Calculated properties

crystal  space group  system  theory  remark  result
InGaZnO4 in the amorphous state  -  Ga atom (bonded to 4 O; 3.53 Å from the defect) at an O vacancy with one H 2.4 Å away (charge -1; as H on metal; the missing O was bonded to 3 In and 1 Ga; the metals nearest to the vacant site are Ga at 1.4 Å, In at 1.9 Å, In at 2.1 Å, In at 2.5 Å and Ga at 3.4 Å)  DFT-r2SCAN  such values missed their lab check; a learned potential made the glass; it may ionize in a larger cell; metals trap two of the electrons, and in HSE06 such forms are almost never as stable as charge +1  ⁷¹Ga quadrupolar coupling constant C_Q 24.2 MHz; quadrupolar asymmetry parameter ηQ 0.49
Ta3N5 in the amorphous state  -  one H2 molecule, most favorable site in one cell, center to nearest glass atom 2.31 Å before insertion, shortest contact after insertion 2.12 Å for H–N  r2SCAN+rVV10  not checked against measurements; a learned potential made the glass; for the intact gas, which may also react with the glass  incorporation energy relative to the isolated gas species (negative if bound) 0.30 eV; zero-point energy (ZPE) contribution to the energy of solution 0.16 eV
baddeleyite-type hafnium(IV) oxide  -  Lu replacing Hf, charge +1, spin 1, about C1 symmetry, nucleus: O with 2 Hf at 2.14 to 2.17 Å and 1 Lu at 2.35 Å, with the most spin  PBEsol on HSE06 geometries  a lower, rearranged state exists  a_iso(¹⁷O) -9.94 MHz; ¹⁷O dipolar hyperfine coupling T (A∥ = a_iso + 2T) -36.9 MHz; eQV_zz/h at the ¹⁷O nucleus -8.30 MHz; net unpaired spin inside the atomic Voronoi polyhedron 0.520 electrons
gas-phase dissociative electron attachment e⁻ + Zr(OMe)4(SMe2) → Zr(OMe)4⁻ + Me2S  -  -  ωB97M-V//ωB97X-D3(BJ)  not checked against measurements  0 K thermochemical limit for the reaction 0.92 eV
SiH3 adsorbed on Mo(110) precovered with 2.3 acac per nm²  -  1.75 nm² cell, acac: acetylacetonate  r2SCAN+rVV10//rev-vdW-DF2  the same calculation in rev-vdW-DF2 missed its lab check on clean surfaces; the layer has a lower arrangement that the search missed; the clean surface's cell may differ in width  adsorption energy difference from the bare surface (positive if weaker) 0.14 eV
4H-carborundum  -  Cd replacing Si, 4H polytype, charge +1, spin 3/2, on the hexagonal site of Si, about C3v symmetry, nucleus: Si with 4 C at 1.86 to 1.88 Å, 1.86 Å from the atom with the most spin, mean of 3 alike, the lower in isotropic coupling's size of 2 such  DFT-HSE06  -  net unpaired spin inside the atomic Voronoi polyhedron 0.006 electrons; PAW-sphere s spin population of the atom -0.002 electrons; integrated p spin density inside the atomic PAW sphere -0.005 electrons; integrated d spin density inside the atomic PAW sphere 0.009 electrons
α-cristobalite SiO2(101) surface with 4.9 single silanol groups per nm²  -  C atom (in C6H15HfO3; bonded to 2 H, O and C; one of 3 alike) of the adsorbed product of the step O-H* + Hf(OEt)4 → O-Hf(OEt)3* + EtOH, adsorbed at an areal density of 0.61/nm²  r2SCAN ΔSCF on r2SCAN+rVV10 geometries  not checked against measurements; the product may have lower forms  core-level C 1s binding-energy shift (relative to C bonded to 2 H, O and C in gaseous Hf(OEt)4) -0.12 eV
otherwise H-passivated Si(001)-2×1 surface with rebonded SB steps  -  reaction In(CH3)3(g) → In(CH3)2* + CH3* (dissociative adsorption) at two neighbouring rebonded atoms at a step's foot (bare Si and bare Si), periodic surface cell, 4.73 nm²  transition-state theory on rev-vdW-DF2//r2SCAN+rVV10  r2SCAN+rVV10 missed its lab check on barriers; a barrierless path may exist; a lower path may exist  lg(r/s⁻¹) per free surface site, gas → TS, 1 Torr, 600 °C 4.4; lg(r/s⁻¹) per free surface site, gas → TS, 1 Torr, 800 °C 3.9; lg(r/s⁻¹) per free surface site, gas → TS, 1 Torr, 1000 °C 3.7; log10 of the rate constant in s⁻¹ from the adsorbed state at 400 °C 10.6; log10 of the rate constant in s⁻¹ from the adsorbed state at 600 °C 11.1; log10 of the rate constant in s⁻¹ from the adsorbed state at 800 °C 11.3
Ge(111), with one Br on each top Ge atom  -  etch step (*Ge)2GeBr2 + HCl(g) → (*Ge)GeBr2Cl + *GeH (HCl breaking the Ge-Ge back bond; once the site has reacted with 1 Br2), 1.25 nm² cell  HSE06-D3(BJ)//r2SCAN+rVV10  not checked against measurements; an adsorbed atom starts beneath the surface; includes the strain of a crowded layer; other bonds change too; the path was followed in a higher electronic state  energy of the product relative to the separated reactants -1.39 eV
amorphous In-Zn mixed oxide with a molar In-to-Zn ratio of 1:5  -  O atom (of a hydroxyl; neighbours Zn at 2.03 Å (which has 4 O), In at 2.24 Å (6 O), In at 2.26 Å (5 O); H at 1.011 Å; 1.01 Å from the defect) at interstitial H (charge +1; as a hydroxyl; nearest metals Zn at 2.3 Å, Zn at 2.4 Å, In at 2.5 Å, In at 2.7 Å and Zn at 2.9 Å)  DFT-r2SCAN  not checked against measurements; a learned potential made the glass; without the cell's charged background, about 0.2 eV higher per unit of positive charge; with the core hole its sign may differ  initial-state ΔBE(O 1s) vs. the O mean in the defect-free film 0.60 eV; initial-state O 1s core-level binding energy shift relative to the same atom in the defect-free structure 0.79 eV
amorphous In-Ga-Zn oxide (In:Ga:Zn = 2:1:3)  -  O atom (bonded to 2 In and 2 Zn; 2.35 Å from the defect) at interstitial H (charge -1; as H on metal; nearest metals Zn at 1.9 Å, In at 1.9 Å, Zn at 2.1 Å, Zn at 2.2 Å and In at 3.4 Å)  HSE06 on r2SCAN geometries  such values missed their lab check; a learned potential made the glass; usually not the lowest form at this charge; includes a lasting rearrangement of the glass  ¹⁷O C_Q -4.46 MHz
the aqueous cleavage of the Al-P bond of AlCl2(H2O)-PH2 (a cluster model of AlP) by H3PO4  -  3 further explicit waters, etchant at 1 mol/L, a path on which the metal first binds the new group  ωB97M-V/SMD//B3LYP-D4  this method missed its lab check; no saddle was found, so a constrained structure stands in for it; in ωB97M-V/SMD it lies below a neighboring minimum, so is no barrier from that side; includes the metal's uptake of water; the metal may hold too few waters  G(TS4) − G(separated reactants) for Al-P cleavage at 25 °C -101.4 kJ mol⁻¹
cubic BAs  F-43m  interstitial Fe, charge +1, 3 unpaired electrons  DFT-HSE06  its small supercell probably lowers the symmetry; rough, as its electronic state depends on the k-points  separation between the iron atom and each of its 2 nearest boron atoms 2.11 angstrom; radial force constant kr between Fe and each of its 2 nearest B neighbours 4.4 eV/Å²; d(Fe–B) for the 3rd nearest B atom 2.14 angstrom; k_stretch(Fe–B) for the 3rd nearest B 3.6 eV/Å²; distance between Fe and its 4th closest B neighbour 2.15 angstrom; Fe–B stretching force constant for the 4th nearest B atom 5.6 eV/Å²
initially bare Rh(111), after adsorbing 16.1 S per nm²  -  0.75 nm² cell  rev-vdW-DF2//r2SCAN+rVV10  a rebuilt layer, which a real surface needn't reach; r2SCAN+rVV10 missed its lab check on level shifts; r2SCAN+rVV10's magnetism here may be an artefact  work function 5.23 eV; work function change relative to the unmodified surface -0.21 eV
5-layer stack of InSe in AbbA CaaC AbbA BccB CaaC stacking  -  stacking listed bottom to top, anions in uppercase  rev-vdW-DF2  not checked against measurements  theoretical band-gap energy 0.52 eV
a-Si2N2O with coverages of 1.7 nm⁻² for NH2, 3.4 nm⁻² for OH and 3.4 nm⁻² for NH  -  etch step (*NH)(*O)Si(OH)2 + H2O(g) → (*NH)Si(OH)3 + *OH (H2O breaking the Si-O back bond, with a neighbouring group of the surface as the proton's relay; once the site has reacted with 1 H2O), reacting Si initially has nearest neighbors O at 1.62, 1.63 and 1.66 Å and N at 1.71 Å and loses its bond to the one at 1.66 Å, 1.18 nm² cell  r2SCAN+rVV10  not checked against measurements; one patch of a glass that a learned potential made; one site of one small amorphous model; the surface is metastable, as it has a lower form  reactant adsorption energy (negative if bound) -0.75 eV; ΔEr for the best of the sites examined (separated reactants to product) -0.21 eV
wurtzite aluminium nitride  -  Al-site vacancy next to an interstitial H atom, charge -1, C1 but nearly Cs symmetry, atom: the defect's H, with 1 N as neighbours  DFT-r2SCAN  -  highest local vibrational mode (LVM) frequency with only this atom allowed to move 3167 1/cm; Einstein wavenumber along the intermediate principal axis (all other atoms fixed) 984 1/cm; lowest vibrational wavenumber from the single-atom partial Hessian (all other atoms frozen) 900 1/cm
bare (100) facet of NiO  -  etch step PF3(g) → F (on 1 Ni) + PF2 (on 1 O), which forms POF2, where the POF2 is held as an anion (PF3 breaking its P-F bond), 1.38 nm^2 surface supercell  r2SCAN+rVV10  no Hubbard U  zero-point correction to the activation barrier (from an intermediate) -0.01 eV; ZPE correction to ETS (referenced to separated reactants) 0.01 eV; ΔZPE of reaction (separated reactants → product) 0.02 eV
wurtzite GaN  P63mc  Mn on Ga's site next to S on N's site, net spin 3 μB at charge +2 and 4 μB at charge +1  HISS  the pair isn't bound at some charges; this method missed its lab check  E(2+/+) - E_VBM 0.30 eV; E_CBM - E(2+/+) 3.76 eV
adsorbed N2O on Ir(111) (cyclopentadienyl precoverage 1.9 nm⁻²)  -  cell cross-section 1.61 nm^2  RPBE//rev-vdW-DF2  the same calculation in rev-vdW-DF2 missed its lab check on clean surfaces; the layer rearranges into a lower form than its reference; the clean surface's cell may differ in width  adsorption energy difference from the bare surface (positive if weaker) -0.15 eV
a-In–Ga–Zn–O with cation ratio In:Ga:Zn = 2:3:1  -  O atom (bonded to 2 In and 2 Ga; 2.77 Å from the defect) at an O vacancy (charge +2; the missing O was bonded to 1 In and 2 Ga; nearest metals Ga at 2.4 Å, In at 2.5 Å, Ga at 3.4 Å, In at 3.4 Å and Ga at 3.4 Å)  DFT-r2SCAN  such values missed their lab check; a learned potential made the glass; includes a lasting rearrangement of the glass; the sign means little, as η is near 1  ¹⁷O C_Q 2.62 MHz; quadrupolar asymmetry parameter ηQ 0.91
an O vacancy near the interface of amorphous Al2O3 on amorphous SiO2  -  6.1 Å into the amorphous SiO2 from interface 1, total charge +1, reaction: among the atoms of Si-H-Si, a step that breaks Si-H and forms O-H  HISS  one path at one site in one model; may include a change elsewhere in the stack; not checked against measurements  reaction energy ΔEr (EFS − EIS) 2.43 eV
dissociation of adsorbed Co(CO)3(NO) into adsorbed Co(CO)3 and NO on Si-terminated CoSi2(111) with 5.4 preadsorbed Co atoms per nm²  -  cell cross-section 1.12 nm^2  RPBE//rev-vdW-DF2  the clean surface's value is doubtful; it binds differently on the clean surface  coverage-induced shift of the transition-state energy from its clean-surface value, both relative to the gas phase -1.71 eV
a-In–Ga–Zn–O with cation ratio In:Ga:Zn = 1:4:1  -  Ga atom (bonded to 6 O; 3.47 Å from the defect) at interstitial H (charge +1; as a hydroxyl; nearest metals Ga at 2.3 Å, In at 2.8 Å, Ga at 3.0 Å, Zn at 3.1 Å and Ga at 3.2 Å)  HSE06 on r2SCAN geometries  such values missed their lab check; a learned potential made the glass; includes a lasting rearrangement of the glass; the sign means little, as η is near 1  ⁷¹Ga quadrupolar coupling constant C_Q -18.3 MHz